DFT (r2SCAN) predicts that PuIn3 (space group Pm-3m) has a density of states within about 0.4 eV of the Fermi level of 1.448 states/eV per atom and a largest spin moment on one atom of 5.523 μB. DFT (r2SCAN) predicts that a neutral Ni vacancy defect (Vac_Ni) (6-fold site) in HfNiAl (space group P-62m) (27-atom supercell, referenced to the pure elements) has a formation energy of 1.71 eV. PET-OMAD-S (machine-learned potential) predicts that Si substituting for Ge in YRu2Ge2 (space group I4/mmm) (1 in 10) has a substitution energy of -0.68 eV. hybrid DFT (HSE06) predicts that pyrite-type PbO2 (space group Pa-3) has a computed gap between filled and empty levels of 0.100 eV. DFT-LDA gives the (100) facet of Au8In (space group C2/m) (12.9 Å slab) (remark: doubtful: it includes the strain energy of another functional's geometry) a surface energy of 1.65 J/m2. DFT (r2SCAN) gives a neutral O vacancy defect (Vac_O) in Ba2ZrCrO6 (space group I4/mmm) (30-atom simulation cell) a density of states within about 0.4 eV of the Fermi level of 0.243 states/eV per atom, a spin polarisation near the Fermi level of 100 %, a net spin moment of the cell of 8 μB and a largest spin moment on one atom of 2.267 μB. DFT (PBEsol) gives K2Sb2STe3 (space group P1) a hole mass (harmonic mean over directions) of 0.345 m_e. DFT (r2SCAN) gives a neutral S vacancy (next to 1 Mg and 3 Zn) in Mg3Zn3S2Te4 (space group Cm) (36-atom cell, from the pure elements) a formation energy of 3.88 eV. DFT (PBEsol) gives Ge replacing Ta (Ge_Ta) in ZrTaN3 (space group Pnma) (1-in-8 replacement) a net spin moment of the cell of 0.953 μB and a largest spin moment on one atom of 0.417 μB. PET-OMat-S (machine-learned potential) gives MgZrAl (space group P-62m) a bulk modulus of 81 GPa. r²SCAN+SOC gives Ge replacing Al (Ge_Al) in YAlC (space group Cmcm) (1-in-12 replacement) (remark: doubtful: it includes the strain energy of another functional's geometry) a substitution energy of 0.68 eV. GFN1-xTB (tight binding) predicts that a neutral O interstitial in Si (space group C2/m) (54-atom cell) has a computed widest gap near the Fermi level of 0.552 eV and a computed gap between filled and empty levels of 0.552 eV. Experimentally, undoped Si (cubic, Fd-3m) has a band gap of 1.12 eV (298 K). PET-MAD-S 1.6 (machine-learned potential) gives Cd5CuZnSTe6 (space group P1) (intermediate defect pair) an interaction energy of the pair (negative for attraction) of 0.168 eV. DFT (r2SCAN) predicts that the (010) facet of Co4Ni (space group Immm) (5.2 Å slab) (remark: doubtful: it includes the strain energy of another functional's geometry) has a surface energy of 2.49 J/m2. DFT (r2SCAN) predicts that Mg replacing In (Mg_In) in Ni3InSn2 (space group P6/mmm) (1-in-6 replacement) has a lattice constant a of 5.276 Å, a lattice constant c of 4.218 Å, a mean distance from the doped site to its 6 nearest neighbours of 2.646 Å and a change in volume per atom of -0.308 %. SOGGA gives AgCuAl2Te4 (space group I-42m) an electron effective mass of 0.10 m_e. r²SCAN0 predicts that Cr substituting for Si in BaSi2 (space group P4332) (1 in 16) (remark: doubtful) has a computed gap between filled and empty levels of 0.000 eV and a net spin moment of the cell of 4 μB. DFT (r2SCAN) predicts that DyAgCu3Au (space group Cm) has a volume of 16.1 Å³/atom. rVV10 gives a neutral S vacancy defect (Vac_S) (site 7 of 9) in Ta2W3S9Se (space group R3m) (45-atom simulation cell) a density of states within about 0.4 eV of the Fermi level of 0.270 states/eV per atom. DFT-LDA gives a neutral Te vacancy defect (Vac_Te) (next to 6 Pb) in SrPb2Te3 (space group P-3m1) (24-atom supercell, referenced to the pure elements) (remark: doubtful: it includes the strain energy of another functional's geometry) a formation energy of 2.57 eV. DFT (r2SCAN) predicts that the (110) facet of Y3Ag2Al (space group P4/mmm) (10.1 Å slab) has a surface energy of 1.14 J/m2. hybrid DFT (HSE06) gives the (10-10) facet of CoPt5 (space group P-62m) (16.4 Å slab) a work function of 5.08 eV. DFT (r2SCAN) gives the (110) facet of CaLaCuTe3 (space group P2_1/m) (7.7 Å slab) an ionization potential of 4.49 eV. BEEF-vdW predicts that a (110) film of ScNi (about 9 Å thick, with Pt for the outermost Ni) has a work function of 3.79 eV. DFT-LDA gives Nb2CN (space group Imm2) (remark: doubtful: it includes the strain energy of another functional's geometry) an energy of mixing from NbN and NbC in the P-6m2 structure of -38.97 meV/atom. AM05 predicts that In replacing Tl (In_Tl) (site 1 of 2) in Tl6SI4 (space group P4/mnc) (1-in-24 replacement) (remark: doubtful: it includes the strain energy of another functional's geometry) has a substitution energy of 0.32 eV. N12-SX predicts that the (100) facet of MgHg4Se5 (space group I-4m2) (8.7 Å slab) has an ionization potential of 5.74 eV. hybrid DFT (HSE06) gives CoNi2Ga3 (space group P4/mmm) a computed band gap of 0.00 eV. DFT-LDA gives Ti3SiO8 (space group P3m1) (remark: doubtful: it includes the strain energy of another functional's geometry) a formation energy of -3.21 eV/atom. DFT (PBEsol) gives Mn substituting for Sb in famatinite Cu3SbS4 (space group I-42m) (1 in 4) a substitution energy of -0.87 eV. r²SCAN+rVV10 predicts that PdNi2Al3 (space group P4/mmm) has a volume of 12.5 Å³/atom. DFT (PBEsol) gives a neutral La vacancy defect (Vac_La) (site 1 of 5) in La12Y3In (space group P4/mmm) (32-atom supercell, referenced to the pure elements) a formation energy of 1.63 eV.